First-principles data

[DFT (r2SCAN)] Er₃FeGe₃ in Cmcm, No. 63: μ_Fe (excl. 4f moments) = 2.69 Bohr magnetons
[r²SCAN+rVV10] Pr₃MnBi₅ in P6₃/mcm, No. 193: μ_Mn (excl. 4f moments) = 4.17 Bohr magnetons
[r²SCAN+rVV10] Ho₆MnBi₂ in P-62m, No. 189: μ_Mn (excl. 4f moments) = -3.68 Bohr magnetons
[DFT (r2SCAN)] Ho₅Re₂O₁₂ in C2/m, No. 12: μ_Re (excl. 4f moments) = 0.23 Bohr magnetons
[r²SCAN+U] perovskite PrMnO₃: μ_Mn (excl. 4f moments) = 3.37 Bohr magnetons
[r²SCAN+rVV10] Cs₃Tm₃PuS₈ in R-3m, No. 166: μ_Pu (excl. 4f moments) = 4.00 Bohr magnetons
[r²SCAN+U] quadruple perovskite SmCu₃Mn₄O₁₂ in Im-3, No. 204: μ_Cu (excl. 4f moments) = -0.64 Bohr magnetons, μ_Mn (excl. 4f moments) = 2.89 Bohr magnetons, μ_O (excl. 4f moments) = -0.10 Bohr magnetons
[DFT (r2SCAN)] Ba₃Tm₂OsO₉ in P-3m1, No. 164: μ_Os (excl. 4f moments) = 0.90 Bohr magnetons
[r²SCAN+rVV10] Tl2Tm2PaSe6 in C2/m: μ_Pa (excl. 4f moments) = 0.97 Bohr magnetons
[r²SCAN+rVV10] Rb4Dy3NpS8 in R-3m: μ_Np (excl. 4f moments) = 3.62 Bohr magnetons
[DFT (r2SCAN)] CsCl-type DyZn: μ_Dy (excl. 4f moments) = 0.05 Bohr magnetons
[r²SCAN+rVV10] Cs₂DyPu₂S₆ in C2/m, No. 12: μ_Pu (excl. 4f moments) = 4.38 Bohr magnetons
[DFT (r2SCAN)] Ho₅Rh₃ in P6₃/mcm, No. 193: μ_Rh (excl. 4f moments) = 0.03 Bohr magnetons
[DFT (r2SCAN)] ErFe2Ge2 in I4/mmm: μ_Fe (excl. 4f moments) = 2.75 Bohr magnetons, μ_Ge (excl. 4f moments) = -0.05 Bohr magnetons
[DFT (r2SCAN)] NdScGe in I4/mmm, No. 139: μ_Nd (excl. 4f moments) = 0.25 Bohr magnetons, μ_Sc (excl. 4f moments) = 0.25 Bohr magnetons, μ_Ge (excl. 4f moments) = -0.06 Bohr magnetons
[r²SCAN+rVV10] Rb₂Ho₂PaSe₆ in C2/m, No. 12: μ_Pa (excl. 4f moments) = 0.97 Bohr magnetons
[r²SCAN+U] orthorhombic TbMnO₃: μ_Mn (excl. 4f moments) = 3.34 Bohr magnetons
[r²SCAN+rVV10] Nd₅CuBi₃ in P6₃/mcm, No. 193: μ_Cu (excl. 4f moments) = 0.07 Bohr magnetons
[r²SCAN+rVV10] Rb4Sm3PuS8 in R-3m: μ_Pu (excl. 4f moments) = 4.73 Bohr magnetons
[DFT (r2SCAN)] PrMgSn in Pnma: μ_Pr (excl. 4f moments) = 0.26 Bohr magnetons, μ_Mg (excl. 4f moments) = 0.04 Bohr magnetons, μ_Sn (excl. 4f moments) = -0.04 Bohr magnetons
[DFT (r2SCAN)] Er₃AmS₆ in P2₁/m, No. 11: μ_Am (excl. 4f moments) = 5.93 Bohr magnetons
[DFT (r2SCAN)] Tb₃Al in Pm-3m, No. 221: μ_Tb (excl. 4f moments) = 0.16 Bohr magnetons
[r²SCAN+rVV10] Cs2Pm2PaSe6 in C2/m: μ_Pa (excl. 4f moments) = 0.96 Bohr magnetons
[r²SCAN+U] BaTb2Mn2O7 in C2/m: μ_Mn (excl. 4f moments) = 3.49 Bohr magnetons
[r²SCAN+rVV10] Er₆MnBi₂ in P-62m, No. 189: μ_Mn (excl. 4f moments) = -3.61 Bohr magnetons
[DFT (r2SCAN)] SmMn₄Co₈ in I4/mmm, No. 139: μ_Sm (excl. 4f moments) = -0.30 Bohr magnetons, μ_Mn (excl. 4f moments) = 3.14 Bohr magnetons
[r²SCAN+rVV10] C₂₂H₁₈CuEr₂N₂O₁₈ in P-1, No. 2: μ_N (excl. 4f moments) = 0.05 Bohr magnetons, μ_Cu (excl. 4f moments) = 0.67 Bohr magnetons
[DFT (r2SCAN)] hcp Tm in P63/mmc: μ_Tm (excl. 4f moments) = 0.34 Bohr magnetons
[DFT (r2SCAN)] ErRh3B in Pm-3m: μ_Rh (excl. 4f moments) = 0.17 Bohr magnetons
[r²SCAN+U] Pm₃FeO₆ in Cmc2₁, No. 36: μ_Fe (excl. 4f moments) = 3.74 Bohr magnetons
[r²SCAN+rVV10] Pm₇RhBr₁₂ in R-3, No. 148: μ_Rh (excl. 4f moments) = 0.07 Bohr magnetons
[DFT (r2SCAN)] Na₄PrPu₃S₈ in R-3m, No. 166: μ_Pu (excl. 4f moments) = 4.75 Bohr magnetons